Task: estimate the r²SCAN result for IrPd3Sn4 (space group Pm).
Answer: 5d orbital population per Ir atom (occupied states) 8.2, centroid of the occupied Ir 5d PDOS (EF = 0) -2.68 eV, 4d orbital population per Pd atom (occupied states) 9.3, centroid of the occupied Pd 4d PDOS (EF = 0) -3.54 eV, 5s orbital population per Sn atom (occupied states) 1.4 and centroid of the occupied Sn 5s PDOS (EF = 0) -7.66 eV

Task: estimate the r2SCAN+U result for Sr2UPuO6 (space group P21/c).
Answer: 6d orbital population per U atom (occupied states) 1.7, U 6d-band center vs. VBM (occupied states) -5.05 eV, 5f orbital population per U atom (occupied states) 2.6, U 5f-band center vs. VBM (occupied states) -2.66 eV, 6d orbital population per Pu atom (occupied states) 1.2 and Pu 6d-band center vs. VBM (occupied states) -4.64 eV

Task: estimate the r2SCAN+U result for CsMnPuF6 (space group P312).
Answer: 5f orbital population per Pu atom (occupied states) 5.2, Pu 5f-band center vs. VBM (occupied states) -0.46 eV, 2p orbital population per F atom (occupied states) 5.6 and F 2p-band center vs. VBM (occupied states) -5.20 eV

Task: estimate the r²SCAN result for Ba2AgAl4Ge3 (space group P-4m2).
Answer: 5p orbital population per Ba atom (occupied states) 5.9, centroid of the occupied Ba 5p PDOS (EF = 0) -13.99 eV, 4d orbital population per Ag atom (occupied states) 9.8, centroid of the occupied Ag 4d PDOS (EF = 0) -5.51 eV, 3p orbital population per Al atom (occupied states) 2.2 and centroid of the occupied Al 3p PDOS (EF = 0) -3.94 eV

Q: What does r2SCAN+U give for Sr4Cu2WMoO12 (space group P4/m)?
A: The 3d orbital population per Cu atom (occupied states) is 9.1, the Cu 3d-band center vs. VBM (occupied states) is -3.46 eV, the 5d orbital population per W atom (occupied states) is 3.0, the W 5d-band center vs. VBM (occupied states) is -4.59 eV, the 4d orbital population per Mo atom (occupied states) is 3.3 and the Mo 4d-band center vs. VBM (occupied states) is -4.63 eV.

Q: What does r²SCAN give for HfTi2InB (space group P4/mmm)?
A: The 5d orbital population per Hf atom (occupied states) is 3.1, the centroid of the occupied Hf 5d PDOS (EF = 0) is -2.38 eV, the 3d orbital population per Ti atom (occupied states) is 2.8, the centroid of the occupied Ti 3d PDOS (EF = 0) is -1.73 eV, the 5s orbital population per In atom (occupied states) is 1.2 and the centroid of the occupied In 5s PDOS (EF = 0) is -6.15 eV.

Q: What does r²SCAN give for TlCaO2Br (space group P21/m)?
A: The 6s orbital population per Tl atom (occupied states) is 0.9, the Tl 6s-band center vs. VBM (occupied states) is -5.07 eV, the 6p orbital population per Tl atom (occupied states) is 0.7, the Tl 6p-band center vs. VBM (occupied states) is -2.49 eV, the 4p orbital population per Br atom (occupied states) is 5.6 and the Br 4p-band center vs. VBM (occupied states) is -1.63 eV.

Task: estimate the r2SCAN+rVV10 result for Cs3LaP2S8 (space group P21).
Answer: 5p orbital population per Cs atom (occupied states) 6.0, Cs 5p-band center vs. VBM (occupied states) -7.58 eV, 5d orbital population per La atom (occupied states) 1.7, 4f orbital population per La atom (occupied states) 0.2, La 4f-band center vs. VBM (occupied states) -1.40 eV and 3p orbital population per P atom (occupied states) 2.8

Q: What does r²SCAN give for Na3FeH7 (space group P42/mnm)?
A: The 3d orbital population per Fe atom (occupied states) is 7.1, the Fe 3d-band center vs. VBM (occupied states) is -1.28 eV, the 1s orbital population per H atom (occupied states) is 1.3 and the H 1s-band center vs. VBM (occupied states) is -3.42 eV.

Q: What does r²SCAN give for PdInGe (space group F-43m)?
A: The 4d orbital population per Pd atom (occupied states) is 9.3, the centroid of the occupied Pd 4d PDOS (EF = 0) is -3.72 eV, the 5s orbital population per In atom (occupied states) is 1.1, the centroid of the occupied In 5s PDOS (EF = 0) is -5.88 eV, the 5p orbital population per In atom (occupied states) is 1.8 and the centroid of the occupied In 5p PDOS (EF = 0) is -3.98 eV.

Task: estimate the r2SCAN+rVV10 result for Pa2PuS6 (space group C2/m).
Answer: 3p orbital population per S atom (occupied states) 4.4 and centroid of the occupied S 3p PDOS (EF = 0) -3.41 eV

Task: estimate the r2SCAN+rVV10 result for C12H13Fe2NO6S2 (space group P-1).
Answer: 2p orbital population per C atom (occupied states) 2.6, C 2p-band center vs. VBM (occupied states) -5.37 eV, 2p orbital population per O atom (occupied states) 4.4, O 2p-band center vs. VBM (occupied states) -6.43 eV, 3p orbital population per S atom (occupied states) 4.2 and S 3p-band center vs. VBM (occupied states) -2.95 eV

Q: What does r²SCAN give for RhPdPt2 (space group R-3m)?
A: The 4d orbital population per Rh atom (occupied states) is 8.1, the centroid of the occupied Rh 4d PDOS (EF = 0) is -2.82 eV, the 4d orbital population per Pd atom (occupied states) is 9.3, the centroid of the occupied Pd 4d PDOS (EF = 0) is -2.68 eV, the 5d orbital population per Pt atom (occupied states) is 8.9 and the centroid of the occupied Pt 5d PDOS (EF = 0) is -3.51 eV.

Task: estimate the r²SCAN result for Pd5Pt3 (space group R-3m).
Answer: 4d orbital population per Pd atom (occupied states) 9.2, centroid of the occupied Pd 4d PDOS (EF = 0) -2.70 eV, 5d orbital population per Pt atom (occupied states) 8.9 and centroid of the occupied Pt 5d PDOS (EF = 0) -3.19 eV

Q: What does r²SCAN give for Y2CoRhGa (space group Imm2)?
A: The 4s orbital population per Ga atom (occupied states) is 1.2, the centroid of the occupied Ga 4s PDOS (EF = 0) is -6.82 eV, the 4p orbital population per Ga atom (occupied states) is 2.4 and the centroid of the occupied Ga 4p PDOS (EF = 0) is -2.57 eV.

Task: estimate the r²SCAN result for La2FeN3 (space group C2/c).
Answer: 2p orbital population per N atom (occupied states) 4.1 and N 2p-band center vs. VBM (occupied states) -2.52 eV

Q: What does r²SCAN give for Y4AlTe (space group Pnma)?
A: The 5p orbital population per Te atom (occupied states) is 4.5 and the centroid of the occupied Te 5p PDOS (EF = 0) is -4.15 eV.

Q: What does r²SCAN give for La2AgN (space group Cmcm)?
A: The 5d orbital population per La atom (occupied states) is 1.9, the centroid of the occupied La 5d PDOS (EF = 0) is -2.09 eV, the 4f orbital population per La atom (occupied states) is 0.2, the centroid of the occupied La 4f PDOS (EF = 0) is -2.13 eV, the 4d orbital population per Ag atom (occupied states) is 9.8 and the centroid of the occupied Ag 4d PDOS (EF = 0) is -5.12 eV.

Q: What does r2SCAN+rVV10 give for SbCl5 (space group P63/mmc)?
A: The 5s orbital population per Sb atom (occupied states) is 1.3, the Sb 5s-band center vs. VBM (occupied states) is -10.30 eV, the 5p orbital population per Sb atom (occupied states) is 2.1, the 3p orbital population per Cl atom (occupied states) is 5.3 and the Cl 3p-band center vs. VBM (occupied states) is -1.41 eV.

Task: estimate the r²SCAN result for cotunnite HfO2 (space group Pnma).
Answer: 5d orbital population per Hf atom (occupied states) 1.7, Hf 5d-band center vs. VBM (occupied states) -3.61 eV, 2p orbital population per O atom (occupied states) 4.9 and O 2p-band center vs. VBM (occupied states) -2.62 eV

Task: estimate the r2SCAN+U result for NiAlCrO4 (space group P41).
Answer: 2p orbital population per O atom (occupied states) 5.1 and O 2p-band center vs. VBM (occupied states) -3.65 eV

Q: What does r2SCAN+rVV10 give for Sr2MnGeSe5 (space group Cmc21)?
A: The 3d orbital population per Mn atom (occupied states) is 5.3, the centroid of the occupied Mn 3d PDOS (EF = 0) is -2.91 eV, the 4s orbital population per Ge atom (occupied states) is 1.3, the centroid of the occupied Ge 4s PDOS (EF = 0) is -10.05 eV, the 4p orbital population per Ge atom (occupied states) is 2.3 and the 4p orbital population per Se atom (occupied states) is 4.9.

Q: What does r2SCAN+rVV10 give for Ni2Se2BrCl (space group Pmm2)?
A: The 3p orbital population per Cl atom (occupied states) is 5.4 and the centroid of the occupied Cl 3p PDOS (EF = 0) is -3.94 eV.

Q: What does r2SCAN+U give for ZnFe2(PO4)2 (space group C2/c)?
A: The 3d orbital population per Zn atom (occupied states) is 10, the Zn 3d-band center vs. VBM (occupied states) is -5.94 eV, the 3d orbital population per Fe atom (occupied states) is 6.2, the Fe 3d-band center vs. VBM (occupied states) is -3.56 eV, the 3p orbital population per P atom (occupied states) is 1.0 and the P 3p-band center vs. VBM (occupied states) is -6.98 eV.

Task: estimate the r2SCAN+U result for K2MoF6 (space group P-3m1).
Answer: 3p orbital population per K atom (occupied states) 6.0, K 3p-band center vs. VBM (occupied states) -12.05 eV, 4d orbital population per Mo atom (occupied states) 3.4, Mo 4d-band center vs. VBM (occupied states) -3.97 eV, 2p orbital population per F atom (occupied states) 5.6 and F 2p-band center vs. VBM (occupied states) -4.17 eV

Q: What does r²SCAN give for MgZrAl (space group P-62m)?
A: The 4d orbital population per Zr atom (occupied states) is 3.4, the centroid of the occupied Zr 4d PDOS (EF = 0) is -1.48 eV, the 3p orbital population per Al atom (occupied states) is 2.7 and the centroid of the occupied Al 3p PDOS (EF = 0) is -2.36 eV.

Q: What does r²SCAN give for BaB6 (space group Pm-3m)?
A: The 5p orbital population per Ba atom (occupied states) is 5.9, the centroid of the occupied Ba 5p PDOS (EF = 0) is -12.29 eV, the 2p orbital population per B atom (occupied states) is 2.5 and the centroid of the occupied B 2p PDOS (EF = 0) is -4.05 eV.

Q: What does r²SCAN give for LaYGa2Al2 (space group P-3m1)?
A: The 4s orbital population per Ga atom (occupied states) is 1.0, the centroid of the occupied Ga 4s PDOS (EF = 0) is -6.88 eV, the 4p orbital population per Ga atom (occupied states) is 2.5, the centroid of the occupied Ga 4p PDOS (EF = 0) is -2.30 eV, the 3p orbital population per Al atom (occupied states) is 2.2 and the centroid of the occupied Al 3p PDOS (EF = 0) is -2.53 eV.

Task: estimate the r²SCAN result for YNiAl6 (space group P4/mmm).
Answer: 4d orbital population per Y atom (occupied states) 2.1, centroid of the occupied Y 4d PDOS (EF = 0) -2.44 eV, 3d orbital population per Ni atom (occupied states) 8.9, centroid of the occupied Ni 3d PDOS (EF = 0) -2.64 eV, 3p orbital population per Al atom (occupied states) 2.2 and centroid of the occupied Al 3p PDOS (EF = 0) -3.61 eV

Q: What does r²SCAN give for HfZrTiNi3PdAs4 (space group Pm)?
A: The 5d orbital population per Hf atom (occupied states) is 3.1, the centroid of the occupied Hf 5d PDOS (EF = 0) is -3.23 eV, the 4d orbital population per Zr atom (occupied states) is 3.2, the centroid of the occupied Zr 4d PDOS (EF = 0) is -3.01 eV, the 3d orbital population per Ti atom (occupied states) is 3.0 and the centroid of the occupied Ti 3d PDOS (EF = 0) is -2.32 eV.

Q: What does r²SCAN give for Y8CN3S3 (space group R-3m)?
A: The 3p orbital population per S atom (occupied states) is 4.7 and the centroid of the occupied S 3p PDOS (EF = 0) is -4.94 eV.

Task: estimate the r2SCAN+rVV10 result for VMo2Te6 (space group C2/m).
Answer: 5p orbital population per Te atom (occupied states) 4.2 and centroid of the occupied Te 5p PDOS (EF = 0) -2.93 eV